Calculated properties

chalcopyrite silver indium sulfide (I4̄2d)
functional: DFT (r2SCAN)
remark: without LO-TO splitting
ω_max(Γ): 324 cm⁻¹

Ge₄S₃Te (R3m)
functional: DFT (r2SCAN)
remark: without LO-TO splitting
ω_max(Γ): 326 cm⁻¹